* tetragonal Na6WN4 (sodium tungsten nitride) in P4_2/nmc, #137: DFT-r2SCAN volume per atom 14.4 Å3/atom
* trigonal CdMnO6Te in P312, #149: r2SCAN+U volume per atom 11.9 Å3/atom
* monoclinic BiCuO2 (bismuth copper oxide) in P2_1/m, #11: r2SCAN+rVV10 volume per atom 15.8 Å3/atom
* hexagonal intermetallic Y2ReAl3 in P6_3/mmc, #194: r2SCAN+rVV10 volume per atom 19.4 Å3/atom